First-principles data

amorphous Ga-Zn-O with Ga:Zn = 1:2, Zn atom (bonded to 4 O; 2.67 Å from the defect) at interstitial H (charge -1; as a hydroxyl; nearest metals Ga at 2.5 Å, Zn at 2.6 Å, Ga at 2.7 Å, Zn at 2.7 Å and Zn at 2.7 Å) | DFT (r2SCAN) (remark: not checked against measurements; a learned potential made the glass; metals trap two of the electrons, and in HSE06 such forms are almost never as stable as charge +1; without the cell's charged background, about 0.2 eV higher per unit of positive charge; with the core hole its sign may differ) | Zn 1s binding energy shift in the initial-state approximation, relative to the Zn mean in the pristine film -0.10 eV | initial-state Zn 1s core-level shift (CLS) from the same atom's binding energy in the pristine structure 0.30 eV